| Formula | Case | Method | Remark | Transition level above valence band of Si0.25Ge0.75 (+2/+1) [eV] |
|---|---|---|---|---|
| O vacancy with added 2 H near the interface of SiO2 on relaxed Si0.25Ge0.75(001) | within non-crystalline SiO2, 0.0 Å from interface no. 1 | HISS | one site in one model; a metastable level in HSE06; the passivant doesn't stay bonded at the defect; the same calculation in HSE06 missed its lab check | 0.08 |